Crystal	System	Theory	Remark	Result
Mg-doped wurtzite ZnO with Mg on 50% of cation sites	(0001) epitaxial film, biaxial strain of 0%, alloy modelled by one Zn24Mg24O48 SQS, spatially uniform P reversal passing through hexagonal BN-like layers	r2SCAN+rVV10	-	volume per cation site (at the transition state) 20.93 Å³; c/a ratio (at the transition state) 1.412; calculated band gap (at the transition state) 2.79 eV
wurtzite GaN	(0001) film at +2% biaxial strain, lowest unconstrained path found for polarization reversal in 48 formula units	r2SCAN+rVV10	-	volume per cation site (at the transition state) 23.62 Å³; c/a ratio (at the transition state) 1.603; calculated band gap (at the transition state) 2.01 eV
Pca2₁ Hf0.5Zr0.5O2 with 6.25% Y on cation sites, compensated by vacancies on 1.56% of O sites	(001) thin film, in-plane biaxial strain +2%, one Hf15Zr15Y2O63 quasirandom supercell, homogeneous ferroelectric switching with the path passing through the tetragonal polymorph	r2SCAN+rVV10	the tetragonal structure is no minimum here, so the path may pass by others	volume per cation site (at the transition state) 34.93 Å³; calculated band gap (at the transition state) 4.20 eV
Pca2₁ Hf0.5Zr0.5O2 with 3.12% Mg on cation sites, compensated by vacancies on 1.56% of O sites	(111) thin film, +1% epitaxial strain, one Zr16Hf15MgO63 SQS supercell, lowest unconstrained path found for ferroelectric switching of 32 f.u.	r2SCAN+rVV10	the saddle is unconfirmed	volume per cation site (at the transition state) 33.62 Å³; calculated band gap (at the transition state) 4.59 eV
antipolar orthorhombic (Pbca) ZrO2 with Ti on 6.25% of the cation sites	clamped to the polar phase's (001) plane at -2% biaxial strain, in its own lowest orientation, one quasi-random Zr30Ti2O64 cell	r2SCAN+rVV10	-	volume per cation site 33.40 Å³; mean in-plane stress (positive if tensile) 1.1 GPa
Y-doped wurtzite GaN with Y on 8.33% of cation sites	(0001) layer biaxially strained by +2%, one Ga44Y4N48 quasirandom cell, no configurational averaging	r2SCAN+rVV10	-	volume per cation site 24.20 Å³; c/a ratio 1.560; mean internal parameter u 0.3855; mean in-plane stress (positive if tensile) 7.2 GPa
zinc blende GaN with Y on 16.7% of the cation sites	stress-free, one quasi-random Ga40Y8N48 cell	r2SCAN+rVV10	-	volume per cation site 24.54 Å³
Y-doped wurtzite AlN with Y on 16.7% of cation sites, filling adjacent (0001) planes one after another	Al40Y8N48 cell at zero stress, uniform ferroelectric switching through the h-BN-like structure	r2SCAN+rVV10	-	volume per cation site (at the transition state) 22.06 Å³; c/a ratio (at the transition state) 1.241; calculated band gap (at the transition state) 2.87 eV
wurtzite AlN with Mg on 16.7% of the cation sites and Hf on 16.7% of the cation sites	(0001) film at -2% biaxial strain, one quasi-random Al32Mg8Hf8N48 cell	r2SCAN+rVV10	-	volume per cation site 22.34 Å³; c/a ratio 1.618; mean internal parameter u 0.3811; mean in-plane stress (positive if tensile) -7.1 GPa
polar Pca2₁ ZrO2 with cation-site fractions of 12.5% Gd and 12.5% Nb	no applied stress, one SQS realization with cell contents Zr24Gd4Nb4O64	r2SCAN+rVV10	-	volume per cation site 34.43 Å³; mean polar displacement of the anions from their fluorite sites 0.282 Å
antipolar orthorhombic (Pbca) HfO2 with Ce on 6.25% of the cation sites, with the dopants filling adjacent cation planes in turn, normal to the polar phase's c axis	Hf30Ce2O64 supercell, zero stress	r2SCAN+rVV10	-	volume per cation site 33.38 Å³
polar orthorhombic (Pca21) HfO2 with Ba on 3.12% of the cation sites and compensating vacancies on 1.56% of the O sites	clamped to the polar phase's (111) plane at +2% biaxial strain, in its own lowest orientation, one quasi-random Hf31BaO63 cell	r2SCAN+rVV10	-	volume per cation site 34.19 Å³; mean in-plane stress (positive if tensile) 6.4 GPa
polar orthorhombic (Pca21) HfO2 with 75% Zr on the cation sites, the dopants filling adjacent cation planes in turn, normal to the a axis	Zr24Hf8O64 cell, zero applied stress, homogeneous P reversal with polar → spacer and spacer → polar layer transformation	r2SCAN+rVV10	another path to the same state is lower	volume per cation site (at the transition state) 36.09 Å³; calculated band gap (at the transition state) 5.17 eV
Lu-doped wurtzite AlN with Lu on 41.7% of cation sites	no applied stress, one SQS realization with cell contents Al28Lu20N48	r2SCAN+rVV10	-	volume per cation site 25.22 Å³; c/a ratio 1.526; mean internal parameter u 0.3953
HfO2 in the polar orthorhombic Pca2_1 phase	(111) orientation, -1% biaxial strain, uniform P reversal, +P → tetragonal → -P	r2SCAN+rVV10	-	volume per cation site (at the transition state) 32.96 Å³; calculated band gap (at the transition state) 5.29 eV
La-doped wurtzite Al0.75Sc0.25N with La on 8.33% of cation sites	(0001) thin film, -3% epitaxial strain, one Al32Sc12La4N48 SQS supercell, lowest unconstrained path found for ferroelectric switching of 48 f.u.	r2SCAN+rVV10	-	volume per cation site (at the transition state) 23.84 Å³; c/a ratio (at the transition state) 1.691; calculated band gap (at the transition state) 2.87 eV
Pca2₁ ZrO2 with 3.12% Sr on cation sites, compensated by vacancies on 1.56% of O sites	Zr31SrO63 SQS (one configuration), (001) film strained biaxially by +2%, collective polarization reversal, anions crossing the cation planes, Pbcm-mediated	r2SCAN+rVV10	-	volume per cation site (at the transition state) 34.02 Å³; calculated band gap (at the transition state) 3.40 eV
Pca2₁ ZrO2 with 6.25% Sc on cation sites, compensated by vacancies on 1.56% of O sites	epitaxial constraint: polar phase (001), biaxial strain -2%, orientation of lowest energy for this phase, 1 SQS, Zr30Sc2O63	r2SCAN+rVV10	-	volume per cation site 33.77 Å³; mean in-plane stress (positive if tensile) -1.3 GPa
polar orthorhombic (Pca21) ZrO2 with La on 6.25% of the cation sites, Ge on 3.12% of the cation sites and compensating vacancies on 1.56% of the O sites	stress-free, one quasi-random Zr29La2GeO63 cell	r2SCAN+rVV10	-	volume per cation site 34.60 Å³; mean polar displacement of the anions from their fluorite sites 0.232 Å
polar orthorhombic ZrO2 (space group 29) with a cation-site Ce fraction of 6.25%	(001) thin film, in-plane biaxial strain -3%, one Zr30Ce2O64 quasirandom supercell, homogeneous ferroelectric switching with the path passing through the tetragonal polymorph	r2SCAN+rVV10	-	volume per cation site (at the transition state) 33.03 Å³; calculated band gap (at the transition state) 2.63 eV
t-ZrO2 (space group P42/nmc) co-doped with 12.5% Gd and 6.25% Ce on cation sites plus 3.12% compensating V_O per O site	no applied stress, one SQS realization with cell contents Zr26Gd4Ce2O62	r2SCAN+rVV10	-	volume per cation site 34.58 Å³
wurtzite AlN with La on 16.7% of the cation sites, with the dopants filling adjacent basal planes in turn	stress-free, Al40La8N48 cell, lowest unconstrained path found for polarization reversal in 48 formula units	r2SCAN+rVV10	the saddle is unconfirmed	volume per cation site (at the transition state) 23.90 Å³; c/a ratio (at the transition state) 1.658; calculated band gap (at the transition state) 1.90 eV
antipolar Pbca phase of Hf0.5Zr0.5O2 with Sc substituted on 12.5% of the cation sites and 3.12% of the O sites vacant for charge compensation	no applied stress, one SQS realization with cell contents Hf14Zr14Sc4O62	r2SCAN+rVV10	-	volume per cation site 33.27 Å³
wurtzite ZnO with Be on 25% of the cation sites	(0001) film at -3% biaxial strain, one quasi-random Zn36Be12O48 cell	r2SCAN+rVV10	-	volume per cation site 19.95 Å³; c/a ratio 1.713; mean internal parameter u 0.3696; mean in-plane stress (positive if tensile) -8.5 GPa